Computed values

TaSi2 (space group P6222), Ag migration by the vacancy mechanism, on Si's site, paired with a vacancy of Si; r2SCAN meta-GGA (remark: this method missed its lab check); diffusion activation energy at constant vacancy concentration 0.92 eV
BaRhGe₃ (space group I4mm), at the r2SCAN equilibrium geometry; r2SCAN + spin-orbit coupling; (ρ₀λ)_a, constant mean free path 22.5 ×10⁻¹⁶ Ω m²; resistivity–mean free path product for transport along c, constant-λ approximation 16.7 ×10⁻¹⁶ Ω m²; constant-mean-free-path ρλ (harmonic mean over the three principal axes) 20.2 ×10⁻¹⁶ Ω m²
reaction Mo((CH3)3CN)2Cl2* → Mo(CH3C(CH2)(CH3)N)((CH3)3CN)Cl2* + H* on Mo(110) precovered with 6.8 N per nm², periodic surface cell of 1.75 square nanometres; harmonic transition-state theory on RPBE//rev-vdW-DF2 (remark: the surface itself rearranges; the layer rearranges into a higher form than its reference, and a lower one may exist; it may split as it lands; the reactant is unbound in this method, so this means little); log10(kf/s⁻¹) at 200 °C 2.5; log10(kf/s⁻¹) at 300 °C 4.3; log10(kf/s⁻¹) at 400 °C 5.5
amorphous In-Zn mixed oxide with a molar In-to-Zn ratio of 1:3, O atom (neighbours Zn at 1.85 Å (which has 4 O), Zn at 1.86 Å (4 O), In at 2.02 Å (6 O); 3.45 Å from the defect) at an O vacancy (charge +2; the missing O was bonded to 4 Zn; nearest metals Zn at 2.4 Å, Zn at 2.5 Å, Zn at 2.6 Å, Zn at 2.6 Å and Zn at 3.3 Å), 1 eV broadening, energies calibrated against the measured ZnO peak; r2SCAN with a full core hole (remark: such values missed their lab check; a learned potential made the glass; includes a lasting rearrangement of the glass); oxygen K-edge photoabsorption onset (defined by σ reaching 0.25 Mb) 531.48 eV; O K-edge absorption centroid position in the 528–548 eV window 538.92 eV; photon energy of the 1st of 5 absorption maxima at the oxygen K edge 533.1 eV; O K-edge XAS peak position (peak 2 of 5) 534.4 eV; O K-edge absorption peak energy (3rd of 5 peaks) 536.3 eV; location of the 4th of 5 maxima in the O K-edge absorption cross-section 539.4 eV
gas-phase ion-pair formation e⁻ + Ni(CO)3(NCMe) → Ni(CO)2(NCMe)⁻ + CO⁺ + e⁻, NCMe: acetonitrile; ωB97M-V//ωB97X-D3(BJ) (remark: not checked against measurements); thermodynamic threshold energy at 0 K 15.04 eV
non-crystalline Si₃N₄ with 4.3 surface NH₂ and 4.3 surface NH per square nanometer, reaction N-H* + HfI4 → N-HfI3* + HI at a full inhibitor layer of butanal (bound by butanal → C4H8O*; 0.9 per nm²), 1.16 nm² periodic slab model; r2SCAN+rVV10 (remark: not checked against measurements; its edge-sharing tetrahedra may be unusually reactive; one patch of a glass that a learned potential made; other bonds change too; the slab has a lower form); energy of the adsorbed products relative to the separated reactants -1.89 eV; E(separated products) − E(separated reactants) -0.98 eV
reaction Rh(acac)(cod)* → Rh(cyclo[CH2CH2CHCHCH2CHCHCH])(acac)* + H* on Rh(111) precovered with 5.7 NH per nm², 1.57 nm² cell, acac: acetylacetonate, cod: 1,5-cyclooctadiene; harmonic transition-state theory on rev-vdW-DF2 (remark: this method missed its lab check on clean surfaces' barriers; may be too fast, as any rise to the separated fragments isn't counted); log10(kf/s⁻¹) at 200 °C -3.7; log10(kf/s⁻¹) at 300 °C -1.2; log10(kf/s⁻¹) at 400 °C 0.6; log10 of the reactive sticking coefficient at 300 °C, neglecting site blocking by the layer -8.9
C2H2 adsorbed on Si-terminated tetragonal WSi2(112); rev-vdW-DF2 (remark: this method missed its lab check on binding energies); ΔG of adsorption at 200 °C and a pressure of 10 Pa, harmonic adsorbate model -0.97 eV; ΔG of adsorption at 300 °C and a pressure of 10 Pa, harmonic adsorbate model -0.71 eV; ΔG of adsorption at 400 °C and a pressure of 10 Pa, harmonic adsorbate model -0.44 eV
Mn at the coherent interface of Cu(111) with two sheets of h-BN, one solute atom per 0.66 nm², matched at 1:1 surface cells, rotated by 0°, BN strained by 0.7% and 0.7%; RPBE+D4 (remark: the same calculation in r2SCAN missed its lab check; an idealized interface, with no sites tried inside the BN); change in Griffith work of interfacial separation per solute atom (Rice-Wang, negative if embrittling), solute on the copper fracture surface -0.07 eV
cubic boron monoarsenide (space group F4̄3m), In on the B site, μi = μi(pure element) for every species; rev-vdW-DF2 with HSE06 band edges (remark: not converged with the cell's size; not checked against measurements); formation energy with the Fermi level at midgap 3.24 eV; most stable charge state with the Fermi level at midgap 0.00 e
AlHI* → AlH* + I* on Al/Co-terminated CoAl(110); rev-vdW-DF2 (remark: this method missed its lab check); transition-state energy relative to the adsorbed reactant 0.55 eV
non-crystalline In–Ga–Zn oxide with [In]:[Ga]:[Zn] = 1:1:2, O atom (of a hydroxyl; neighbours Ga at 1.88 Å (which has 4 O), Zn at 2.03 Å (3 O), In at 2.30 Å (6 O); H at 1.033 Å; 1.03 Å from the defect) at interstitial H (charge -1; as a hydroxyl; nearest metals Ga at 2.3 Å, Zn at 2.4 Å, Zn at 2.5 Å, Ga at 2.6 Å and In at 2.8 Å); r2SCAN meta-GGA (remark: such values missed their lab check; a learned potential made the glass; metals trap two of the electrons, and in HSE06 such forms are almost never as stable as charge +1; includes a lasting rearrangement of the glass); electric quadrupole coupling constant C_Q of the O-17 nucleus -2.83 MHz; ηQ 0.25